B2 Fe3 Pt1 in Fmm2, lattice parameters set to Fe3NiB2 values by r²SCAN → average distance from each atom to its closest neighbor 2.132 Å, ⟨d⟩ from the Pt site to its 15 NNs 2.492 Å